First-principles data

Formula, Symmetry, System, Functional, Remark, Result, experimental value
LiScNiSi, F-43m, -, r²SCAN, -, frequency of the lowest Γ-point optical mode (negative values denote imaginary frequencies) 211.2 cm-1, -
monoclinic ScSb2Se2S2Br, "C2/m, #12", +2% [010] uniaxial strain, HSE06+D3(BJ), -, frequency of the lowest Γ-point optical mode (negative values denote imaginary frequencies) 50.46 cm-1, -
Fe2CoNiPd4P4, I-42m, +4.5% shear strain between [100] and [001], r²SCAN, -, frequency of the lowest Γ-point optical mode (negative values denote imaginary frequencies) 60.00 cm-1, -
tetragonal Ta4AlW5, "P4/mmm, #123", +0.5% (001) biaxial strain, GGA-PBEsol, -, frequency of the lowest Γ-point optical mode (negative values denote imaginary frequencies) 47.92 cm-1, -
trigonal carborundum, "P3m1, #156", +3% (11-20) biaxial strain, Tersoff (force field), -, frequency of the lowest Γ-point optical mode (negative values denote imaginary frequencies) 189.7 cm-1, -
rhombohedral HfZrSnS6, "R3, #146", -, rVV10, -, frequency of the lowest Γ-point optical mode (negative values denote imaginary frequencies) 38.02 cm-1, -
rhombohedral ScAl2CNO, "R-3m, #166", "ε = +3% along [11-20], all other strain components zero", GGA-PBEsol, -, frequency of the lowest Γ-point optical mode (negative values denote imaginary frequencies) 109.7 cm-1, -
monoclinic RbKZnSn, "P21/m, #11", -, r²SCAN, -, frequency of the lowest Γ-point optical mode (negative values denote imaginary frequencies) 43.95 cm-1, -
trigonal Nb3RuN4, "P-3m1, #164", -, PET-MAD-S 1.6 (machine-learned potential), -, frequency of the lowest Γ-point optical mode (negative values denote imaginary frequencies) 127.7 cm-1, -
trigonal SrSbPO6, "P312, #149", -, optPBE-vdW, -, frequency of the lowest Γ-point optical mode (negative values denote imaginary frequencies) 130.7 cm-1, -
ilmenite-type magnesium titanium trioxide, -, +2% (11-20) biaxial strain, GGA-PBEsol, -, frequency of the lowest Γ-point optical mode (negative values denote imaginary frequencies) 210.1 cm-1; mean clamped-ion dielectric constant 4.735; orientationally averaged refractive index in the long-wavelength limit 2.176, "unstrained MgTiO3 (geikielite (hexagonal), R-3): refractive index 2.19 (mean index)"
Ti4PAsBiSb, P2/m, -, r²SCAN, -, frequency of the lowest Γ-point optical mode (negative values denote imaginary frequencies) 67.24 cm-1, -
Pd2Cu3In3, P-62m, -, PET-OMat-S (machine-learned potential), doubtful: it relaxed to a cell whose proportions differ from the given one's by over 8%, frequency of the lowest Γ-point optical mode (negative values denote imaginary frequencies) 53.82 cm-1, -
orthorhombic MgLuNO, "Pmma, #51", -, GGA-PBEsol, -, frequency of the lowest Γ-point optical mode (negative values denote imaginary frequencies) 79.32 cm-1, -
tetragonal BaCdGa3, "I-4m2, #119", -, HSE06, -, frequency of the lowest Γ-point optical mode (negative values denote imaginary frequencies) 63.92 cm-1, -
tetragonal Zn4SSe2Te, "I-42m, #121", -, LDA, -, frequency of the lowest Γ-point optical mode (negative values denote imaginary frequencies) 69.03 cm-1, -
tetragonal WRh4, "I4/m, #87", -, PET-OMat-S (machine-learned potential), -, frequency of the lowest Γ-point optical mode (negative values denote imaginary frequencies) 125.7 cm-1, -
TaCuGaAl, Pmmm, -, r²SCAN, -, frequency of the lowest Γ-point optical mode (negative values denote imaginary frequencies) 120.4 cm-1; electron-phonon coupling constant λ 0.164; electronic mean free path at T = 300 K 22.35 nm, -
orthorhombic SiH3I, "Pmn21, #31", in the unit cell of SiH3Br, r²SCAN+D3(BJ), -, frequency of the lowest Γ-point optical mode (negative values denote imaginary frequencies) 40.34 cm-1, -
O, P42/mnm, at 4.5 GPa, rVV10, doubtful: two programs disagree under rVV10, frequency of the lowest Γ-point optical mode (negative values denote imaginary frequencies) 72.79 cm-1, -
AuNi2Zn, I-4m2, -, MACE-MPA-0 (machine-learned potential), -, frequency of the lowest Γ-point optical mode (negative values denote imaginary frequencies) 106.8 cm-1, -
Mg2SeTe, R-3m, -0.5% uniaxial strain along [1-100], SOGGA11, -, frequency of the lowest Γ-point optical mode (negative values denote imaginary frequencies) 88.07 cm-1, -
rhombohedral Sc2PbTiO6, "R3, #146", +2.4% (0001) biaxial strain, r²SCAN, -, frequency of the lowest Γ-point optical mode (negative values denote imaginary frequencies) 73.02 cm-1; mean clamped-ion dielectric constant 5.601; orientationally averaged refractive index in the long-wavelength limit 2.367; double refraction (n_e − n_o) -0.113, -
cubic V3Zn, "Pm-3n, #223", -, MACE-MPA-0 (machine-learned potential), -, frequency of the lowest Γ-point optical mode (negative values denote imaginary frequencies) -28.51 cm-1, -
PdCu3, I4/mmm, -, GGA-PBEsol, -, frequency of the lowest Γ-point optical mode (negative values denote imaginary frequencies) 153.9 cm-1; 300 K lattice-scattering resistivity in the basal plane 2.282 μΩ-cm; c-axis ρ_e-ph at 300 K 1.923 μΩ-cm; electron-phonon coupling constant λ 0.098; electronic mean free path at T = 300 K 41.40 nm, -
Zr3S5Te, P3m1, "+3% uniaxial strain along [11-20], other dimensions held", r²SCAN+D3(BJ), -, frequency of the lowest Γ-point optical mode (negative values denote imaginary frequencies) 20.21 cm-1, -
TiRhPtAu, Pmmm, on the lattice of ZrRhPtAu, PET-OMAD-S (machine-learned potential), -, frequency of the lowest Γ-point optical mode (negative values denote imaginary frequencies) 46.21 cm-1, -
tetragonal CoPdCu2N, "P4/mmm, #123", -, r²SCAN, "doubtful: the run may have ended in a false, metastable or unconverged electronic or spin state", frequency of the lowest Γ-point optical mode (negative values denote imaginary frequencies) 120.4 cm-1, -
rhombohedral platinous sulfide, "R3m, #160", -, SevenNet-0 (machine-learned potential), -, frequency of the lowest Γ-point optical mode (negative values denote imaginary frequencies) -45.30 cm-1, -
tetragonal Zr3RhNi2, "P4/mmm, #123", -, r²SCAN, -, frequency of the lowest Γ-point optical mode (negative values denote imaginary frequencies) 55.35 cm-1, -
tetragonal BaSr2Zn, "I4/mmm, #139", -, HSE06, -, frequency of the lowest Γ-point optical mode (negative values denote imaginary frequencies) 49.38 cm-1, -
WNi2Ag, P4/mmm, -, MACE-MPA-0 (machine-learned potential), -, frequency of the lowest Γ-point optical mode (negative values denote imaginary frequencies) 81.16 cm-1, -